DFT (LDA) run on orthorhombic TiMo (space group Cmmm), neutral Ti vacancy (V(Ti)), Mo-rich limit, 32-atom supercell finished: ΔE_f = 2.69 eV
DFT-PBE run on TaMoO4 (space group P21/c) finished: a-axis lattice constant = 5.114 angstrom, unit cell dimension b = 5.074 angstrom, unit-cell edge length c = 5.079 angstrom, volumetric mass density = 8.595 g/cm³, average nearest-neighbour interatomic distance = 2.027 angstrom, conventional unit cell angle β = 91.93 degrees
PBE+D3(BJ) run on rhombohedral InAl3O6 (space group R3), neutral O vacancy (V(O)) (4-fold site), 40-atom host supercell, chemical potentials taken from the elemental phases (remark: doubtful: it includes the strain energy of another functional's geometry) finished: ΔE_f = 4.69 eV
DFT-PBEsol run on tetragonal MgCd2ZnSe4 (space group I-4) finished: volumetric mass density = 5.021 g/cm³, average nearest-neighbour interatomic distance = 2.509 angstrom, a-axis lattice constant = 5.931 angstrom, unit-cell edge length c = 11.85 angstrom, mean separation ⟨d⟩ between selenium and its 4 closest neighbors = 2.570 angstrom
WC run on InBPSb (space group P3m1) (remark: doubtful: the gap is so narrow that the bands may be inverted) finished: CBM effective mass = 0.26 m0
DFT (LDA) run on tetragonal AlSi2TaO8 (space group I-4m2), neutral Al-on-Si antisite (Al(Si)) (site 2 of 2), 24-atom host supercell, chemical potentials taken from the elemental phases finished: ΔE_f = 2.81 eV
MACE-MPA-0 (machine-learned potential) run on L12 Fe3Pt (space group Pm-3m), neutral Pt vacancy, 32-atom cell, Fe-rich finished: ΔE_f = 2.40 eV
DFT-PBE run on CdHgSSe (space group R3m), neutral Cd interstitial, 28-atom cell finished: maximum atomic displacement in the host lattice = 3.051 angstrom